First-principles data

Crystal  Space group  Case  Method  Remark  Result  expt.
(100) PtPd$_{2}$Ge$_{2}$ surface  Cmc2$_{1}$, no. 36  5.7 Å film  r²SCAN  doubtful  DOS near E$_{F}$ (about ±0.2 eV) 0.497 states/eV per atom  -
AlGa$_{2}$Y$_{6}$  P$\bar{6}$2m, no. 189  neutral missing Y atom (v$_\text{Y}$) (11-fold site), 27-atom cell  SOGGA  -  DOS near E$_{F}$ (about ±0.4 eV) 1.216 states/eV per atom  -
wurtzite indium monoarsenide  -  substitutional Ta impurity at the In site (Ta$_\text{In}$), 1 in 18  AM05  doubtful: the moment doesn't fit the electron count, so bands are partly filled on this k-mesh  net spin magnetisation per cell 1.729 Bohr magnetons; largest single-site spin moment (m$_{max}$) 0.846 Bohr magnetons  -
W2Ru2CuNi3  Fmmm  -  RPA@r2SCAN  -  E$_{form}$ 0.08 eV per atom  -
TaMo  I4/mmm  Zr substituting for Ta (8-fold site), 1 in 16  r²SCAN  -  unit cell dimension a 4.545 Å; lattice constant c 13.01 Å; mean dopant–neighbour distance over the 8 closest atoms 2.856 Å; lattice volume change on a per-atom basis 0.682 %  -
(10$\bar{1}$0) Sn$_{3}$Rh$_{2}$RuMg$_{3}$ surface  P$\bar{6}$2m, no. 189  19.5 Å film  PET-OMat-S (machine-learned potential)  -  surface energy γ 1.16 J m-2  -
(11$\bar{2}$0) SnTi$_{4}$C$_{2}$P surface  P$\bar{6}$m2, no. 187  6.3 Å film  LDA  -  work function φ 3.93 eV  -
(010) SrSb$_{2}$ surface  P2$_{1}$/m, no. 11  10.8 Å film  PET-MAD-S 1.6 (machine-learned potential)  -  surface energy γ 0.62 J m-2  -
elemental bismuth (Bi)  P6$_{3}$/mmc, no. 194  (10$\bar{1}$0) facet, 9.3 Å film  HSE06  -  theoretical energy gap 0.00 eV  Bi (phase not stated): band gap 0.8 eV (monolayer, planar honeycomb bonded to SiC(0001), topologically nontrivial gap)
Bi4S5Se  C2/m  (010) surface, 8.1 Å film  PBEsol  -  IP 5.38 eV  -
CoFe$_{6}$  I4/mmm, no. 139  -  MACE-MPA-0 (machine-learned potential)  without LO-TO splitting  top zone-centre optical mode 259 cm^-1  -
AuCu2Zn  P4/mmm  Li substituting for Zn, 1 in 8  PBEsol  -  DOS near E$_{F}$ (about ±0.4 eV) 0.299 states/eV per atom  -
titanium monoaluminide (TiAl)  I4$_{1}$/amd, no. 141  (001) facet, 6.6 Å film  PET-MAD-S 1.6 (machine-learned potential)  -  surface energy γ 1.71 J m-2  -
(001) HfYSb surface  P4/nmm, no. 129  8.1 Å film  TM  -  work function φ 2.28 eV  -
Rb2PuCl6  P-3m1  Bi substituting for Pu, 16.7% Bi  B3LYP  -  theoretical energy of the lowest unoccupied state relative to the highest occupied state 0.743 eV; net spin magnetisation per cell 19 Bohr magnetons; largest single-site spin moment (m$_{max}$) 4.222 Bohr magnetons  -
disodium diselenide (NaSe)  P6$_{3}$/mmc, no. 194  -  r²SCAN  -  effective mass of electrons 0.33 mₑ  -
Mg2ZnNiO4  Cmmm  -  HSE06  not the ground state  polycrystalline shear wave velocity 4.580 km/s; θ$_{D}$ from the mean sound velocity 718.5 K  -
CrTi2ZrN4  R3m  (11-20) surface, 4.6 Å film  PBEsol  -  DOS near E$_{F}$ (about ±0.2 eV) 0.502 states/eV per atom; spin polarization near the Fermi level 4.17 %; largest single-site spin moment (m$_{max}$) 1.256 Bohr magnetons  -
(010) ordered Sn$_{0.25}$Ge$_{0.75}$Se$_{0.75}$Te$_{0.25}$ surface  Cm, no. 8  4.1 Å film  HSE06  -  theoretical energy gap 1.48 eV  -
(110) RhIr$_{5}$ surface  Amm2, no. 38  6.9 Å film  PBEsol  -  work function φ 5.27 eV  -
InAgSeO$_{5}$  C2/c, no. 15  neutral missing O atom (v$_\text{O}$) (3-fold site), 32-atom cell, from the pure elements  PBEsol  -  formation energy 2.39 eV  -
ordered HfTa$_{0.75}$Nb$_{0.25}$N  I4mm, no. 107  -  r²SCAN  -  crystallographic density D$_{x}$ 13.81 g/cm³; mean NN distance 2.163 Å; unit cell dimension a 4.671 Å; lattice constant c 15.50 Å; mean shortest distance from Nb to any other atom 2.171 Å; mean shortest distance from Ta to any other atom 2.150 Å  -
FeTaGe  P6$_{3}$mc, no. 186  -  PET-OMat-S (machine-learned potential)  -  isotropic shear modulus μ (Hill approximation) 68.56 GPa; E$_{VRH}$ 180.4 GPa; elastic stiffness constant C$_{11}$ 299.9 GPa; elastic stiffness constant C$_{12}$ 120.6 GPa; elastic stiffness constant C$_{13}$ 126.4 GPa; elastic stiffness constant C$_{33}$ 174.3 GPa  -
CaPd12Sn3  P4/mmm  -  rev-vdW-DF2  doubtful: it includes the strain energy of another functional's geometry  E$_{form}$ -0.51 eV per atom  -